Crystal & Space group & Case & Method & Result \\
\hline
TiLi8O6 & R-3, no. 148 & - & GGA-PBE & lowest ω_opt(Γ) (< 0 if imaginary) 195.2 1/cm; ε∞ (isotropic average) 3.757; zero-frequency electronic refractive index (directional average) 1.938; birefringence n∥ − n⊥ relative to the optic axis 0.030 \\
InSc2YN4 & I4/mmm, no. 139 & +4.5% shear, axes [110] and [001] & PET-MAD-S 1.6+D3(BJ) (machine-learned potential) & lowest ω_opt(Γ) (< 0 if imaginary) 160.2 1/cm \\
MoNbN2 & R-3m, no. 166 & - & GGA-PBE & lowest ω_opt(Γ) (< 0 if imaginary) 102.7 1/cm \\
GaIn4As5 & Imm2, no. 44 & - & PET-OMAD-S (machine-learned potential) & lowest ω_opt(Γ) (< 0 if imaginary) 42.89 1/cm \\
NbTa2N3 & P-6m2, no. 187 & - & PET-OMat-S (machine-learned potential) & lowest ω_opt(Γ) (< 0 if imaginary) 67.98 1/cm \\
ZrMg7 & Fm-3m, no. 225 & - & MACE-MPA-0 (machine-learned potential) & lowest ω_opt(Γ) (< 0 if imaginary) 82.66 1/cm \\
CsNaTe & P4/nmm & - & GGA-PBEsol & lowest ω_opt(Γ) (< 0 if imaginary) 43.43 1/cm; ε∞ (isotropic average) 4.471; zero-frequency electronic refractive index (directional average) 2.115; birefringence n∥ − n⊥ relative to the optic axis -0.033 \\
B2 ZnAu & - & under biaxial strain of -1% in the (001) plane & GGA-PBEsol & lowest ω_opt(Γ) (< 0 if imaginary) 140.2 1/cm \\